Simulation summary

[optB86b-vdW] bilayer of PtSSe (Se-Pt-S from the bottom) on ZrS2 in AbC AcB stacking, stacking notation starts at the bottom, capitals mark anions, common in-plane lattice imposed on the layers (remark: not checked against measurements): electrostatic potential jump from the vacuum below to the vacuum above = -658.4 mV, rigid-layer shear (C) mode frequency = 17.3 cm⁻¹, interlayer breathing mode frequency in the rigid-layer approximation = 35.0 cm⁻¹
[HSE06-D3(BJ) on r2SCAN+rVV10 geometries] single-layer MoSe2 capped with one H-MoSTe layer (Te-Mo-S, S outermost) in AbA-CaC stacking order, stacking notation starts at the bottom, capitals mark anions, common in-plane lattice imposed on the layers (remark: not checked against measurements): electrostatic potential jump from the vacuum below to the vacuum above = -1454.3 mV
[rev-vdW-DF2] bilayer of HfSSe (S-Hf-Se from the bottom) on ZrS2 in AbC CaB stacking, stacking notation starts at the bottom, capitals mark anions, common in-plane lattice imposed on the layers (remark: not checked against measurements): electrostatic potential jump from the vacuum below to the vacuum above = 27.2 mV
[rev-vdW-DF2 in Quantum ESPRESSO on VASP's geometries] parallel bilayer of CdI2-type ZnBr2 on SnSe2 in AbC AbC stacking, stacking notation starts at the bottom, capitals mark anions, common in-plane lattice imposed on the layers (remark: not checked against measurements): electrostatic potential jump from the vacuum below to the vacuum above = 114.2 mV
[optB86b-vdW] a bilayer of GaSe-type GaInS2 (S-In-Ga-S from the bottom) on PtSe2 midway between AbC AbbA and AbC BccB stacking, sites lettered from the bottom, anions in capitals, strained to a common lattice (remark: not checked against measurements): electrostatic potential jump from the vacuum below to the vacuum above = 371.3 mV
[optB86b-vdW] a parallel bilayer of H-WTe2 on PtS2 in AbC AbA stacking, sites lettered from the bottom, anions in capitals, strained to a common lattice (remark: not checked against measurements): electrostatic potential jump from the vacuum below to the vacuum above = 425.4 mV, rigid-layer shear (C) mode frequency = 15.9 cm⁻¹, interlayer breathing mode frequency in the rigid-layer approximation = 23.0 cm⁻¹
[r2SCAN+rVV10] bilayer of WSiGeN4 (N-Si-N-W-N-Ge-N from the bottom) in AbBcBbA BcCaCcB stacking, stacking listed bottom to top, anions in uppercase (remark: not checked against measurements): electrostatic potential jump from the vacuum below to the vacuum above = -900.9 mV, sheet density of electrons donated by the lower layer to the upper layer = -1.96 ×10¹² cm⁻²
[rev-vdW-DF2] bilayer of GaSe-type Ga2SSe (S-Ga-Ga-Se from the bottom) on HfS2 in AbC CaaC stacking, stacking notation starts at the bottom, capitals mark anions, common in-plane lattice imposed on the layers (remark: not checked against measurements): electrostatic potential jump from the vacuum below to the vacuum above = 357.4 mV
[rev-vdW-DF2] bilayer of ZrSSe (Se-Zr-S from the bottom) on PtSe2 in AbC AcB stacking, stacking notation starts at the bottom, capitals mark anions, common in-plane lattice imposed on the layers (remark: not checked against measurements): electrostatic potential jump from the vacuum below to the vacuum above = 163.5 mV, rigid-layer shear (C) mode frequency = 14.1 cm⁻¹, interlayer breathing mode frequency in the rigid-layer approximation = 29.4 cm⁻¹
[HSE06-D3(BJ) on r2SCAN+rVV10 geometries] P-AlS/HfS2 with GaSe-type AlS above HfS2, AbC AbbA stacking, stacking notation starts at the bottom, capitals mark anions, common in-plane lattice imposed on the layers (remark: not checked against measurements): electrostatic potential jump from the vacuum below to the vacuum above = 34.3 mV